Calculated properties

At the RPBE//r2SCAN+rVV10 level, an inhibitor layer of (diethylamino)trimethylsilane (bound by SiMe3(NEt2) → C4H10N* + SiC3H9*) on bare Mo(110) surface (A = 1.54 nm² per cell) (remark: r2SCAN+rVV10 missed its lab check on layers' densities and losses) shows a θ_sat, until sites run out or further molecules gain over 0.9 eV less than the first of 1.3 molecules per nm².
At the harmonic transition-state theory on optB88-vdW//rev-vdW-DF2 level, the reaction Ni(CH2CHCH2)(Cp)* → Ni(CH2CHCH)(Cp)* + H* on Al/Ni-terminated NiAl(110) precovered with 2.1 CH2CHCH2 per nm² (0.94 nm² cell) (remark: the same calculation in rev-vdW-DF2 missed its lab check on clean surfaces' barriers; may be too fast, as any rise to the separated fragments isn't counted) shows a decadic logarithm of the forward rate coefficient in s⁻¹ at 200 °C of -1.1, a decadic logarithm of the forward rate coefficient in s⁻¹ at 300 °C of 1.3, a decadic logarithm of the forward rate coefficient in s⁻¹ at 400 °C of 3.1 and a log10 of the reactive sticking probability at 300 °C, assuming no blocking by the layer of -8.5.
At the transition-state theory on r2SCAN+rVV10 level, the reaction pyridine → C5H4N* + H* (by C-H scission) on bare C54-TiSi2(001) (1.57 nm² cell, gas at 10 Pa) (remark: this method missed its lab check on sticking probabilities; assumes that the H is carried off; other bonds change too; the slab has a lower form) shows a log₁₀ of the net reaction rate per surface site (s⁻¹) at 150 °C, side reactions ignored of 4.5, a log₁₀ of the net reaction rate per surface site (s⁻¹) at 250 °C, side reactions ignored of 4.4, a log₁₀ of the net reaction rate per surface site (s⁻¹) at 350 °C, side reactions ignored of 4.4 and a log₁₀ of the net reaction rate per surface site (s⁻¹) at 450 °C, side reactions ignored of 4.3.
At the LAK ΔSCF on r2SCAN geometries level, an In atom (with a share of the trapped electrons; neighbours O at 2.14, 2.20 and 2.38 Å; nearest metal Zn at 2.75 Å; 3.74 Å from the defect) at an O vacancy holding one H (charge -1; as H on metal; the missing O was bonded to 2 In and 1 Ga; nearest metals Ga at 1.7 Å, In at 1.9 Å, Ga at 3.3 Å, Zn at 3.6 Å and In at 3.7 Å) in InGaZnO4 in a low-density amorphous state at 4.75 g/cm³ (remark: not checked against measurements; a learned potential made the glass; it may ionize in a larger cell; metals trap two of the electrons, and in HSE06 such forms are almost never as stable as charge +1; without the cell's charged background, about 0.2 eV higher per unit of positive charge) shows an In 3d core-level binding energy shift relative to the In average in the defect-free film of -1.24 eV.
According to optB86b-vdW on r2SCAN geometries, Sn at an interstitial site (Sn_i) in WSi2 (#139) (remark: not checked against measurements; may not be converged with the cell's size; a lower, disordered structure isn't counted; it pushes an atom of Si off its site) has a Sn defect formation energy (reference: elemental bulk Sn) of 8.25 eV.
According to r2SCAN+rVV10//rev-vdW-DF2, the reaction Rh(acac)(CO)2* → Rh(CO)2* + acac* on Rh(111) precovered with 10.2 H per nm² (1.57 nm² cell, acac: acetylacetonate) (remark: the same calculation in rev-vdW-DF2 missed its lab check on clean surfaces' barriers; the barrier may be too high, as the path starts above the reactants' lowest state; the slab's lower magnetic state isn't used) has an Ea from the adsorbed reactant of 1.39 eV, a transition-state energy referenced to the vapour-phase reactant of -2.13 eV and a change in transition-state energy from the clean surface, with both energies relative to the gas of 0.86 eV.
According to r2SCAN+rVV10//rev-vdW-DF2, dissociation of adsorbed SiCl2OCH3 into SiClOCH3* and Cl* on Si-terminated NbSi2(10-12) (remark: the same calculation in rev-vdW-DF2 missed its lab check; the surface itself rearranges) has an Ea from the adsorbed reactant of 0.52 eV.
According to r²SCAN, a substitutional H on an O site in amorphous indium zinc oxide (In/Zn = 1/5) (defect charge state -1, H environment: 3 bonded Zn (1.56, 1.93, 2.07 Å), nearest O (2.34 Å)) (remark: a learned potential made the glass; this method's wavenumbers just missed their lab check) has a wavenumber of the stiffest harmonic H mode of 1814 cm-1 and a q_Bader(H) of -0.43 e.
At the r²SCAN level, Sc_In at the (0001) I2 stacking fault in InN (#186) (charge state 0) (remark: not checked against measurements) shows a ΔE_seg (site adjacent to the fault plane, nearest position, negative = segregation favored) of 0.050 eV, a ΔE_seg (most favorable site near the fault, negative = segregation favored) of 0.005 eV and a change in fault energy per 1% of sites, estimated for a dilute random solid solution of 1.4 mJ/m².
According to transition-state theory on rev-vdW-DF2//r2SCAN+rVV10, the reaction HfCp(NMe2)3 → Hf(C5H5)(NMe2)2* + NMe2* (HfCp(NMe2)3 = (cyclopentadienyl)tris(dimethylamido)hafnium) at a full inhibitor layer of ethanethiol (bound by EtSH → C2H5S* + ½ H2; 6.1 per nm²), less one molecule per cell, on bare W(110) (1.48 nm² cell, gas at 10 Pa) (remark: not checked against measurements; from a constrained structure, not a true saddle; the final products' energy is unknown; the inhibitors move aside, over an unknown barrier; with estimated vibrations) has a log₁₀ of the net reaction rate per surface site (s⁻¹) at 150 °C, side reactions ignored of -43.2, a log₁₀ of the net reaction rate per surface site (s⁻¹) at 250 °C, side reactions ignored of -36.3 and a log₁₀ of the net reaction rate per surface site (s⁻¹) at 350 °C, side reactions ignored of -31.6.
At the CCSD(T)//PBE0-D3(BJ) level, the gas-phase reaction [SrMe2]2 → 2 SrMe2 (remark: not checked against measurements) shows a Δ_dissH(298 K) of 240.5 kJ mol⁻¹.
At the HISS + one-dimensional multiphonon theory with HSE06 coupling level, C on Si's site next to a vacancy of Si in diamond cubic Si (Fd-3m) (net spin 1 μB at charge -1 and 0 μB at charge -2) (remark: the spin is unsure; such values missed their lab check badly, and real capture can be far faster) shows an electron trapping cross-section at 300 K, direct multiphonon mechanism, trap charge -1 before capture of 2.3e-17 cm².
At the ωB97M-V/C-PCM//B3LYP-D4 level, the conversion of Si(CH3)2(NH2)(NHSiH3) and H3PO4 to Si(CH3)2(NH2)(OP(O)(OH)2) and SiH3(NH2) in aqueous medium (in pure water, 1 M undissociated molecules, continuum solvation only) (remark: checked against only a few measurements) shows a ΔG_rxn at 25 °C of -65.0 kJ mol⁻¹.
At the r²SCAN level, NaAuSn (Pnma) (r2SCAN structure, axes b < a < c) shows an average carrier speed at the Fermi level of 8.24 ×10⁵ m/s.
According to a collision-limit estimate on r2SCAN-D4//PBE0-D3(BJ), the gas-phase reaction Ta(iPr)Cl4 → TaCl4 + iPr (remark: not checked against measurements) has a common logarithm of an upper bound on the high-pressure-limit rate constant in s⁻¹ at 200 °C of -0.6, a common logarithm of an upper bound on the high-pressure-limit rate constant in s⁻¹ at 300 °C of 2.9 and a common logarithm of an upper bound on the high-pressure-limit rate constant in s⁻¹ at 400 °C of 5.3.
At the r²SCAN level, wurtzite AlN with Zn on 8.33% of the cation sites and Hf on 8.33% of the cation sites ((0001) film at +3% biaxial strain, one quasi-random Al40Zn4Hf4N48 cell) (remark: the same calculation in r2SCAN+rVV10 missed its lab check) shows an εxx^∞ (x ⊥ c) of 4.67 and an ε∞ parallel to c of 4.91.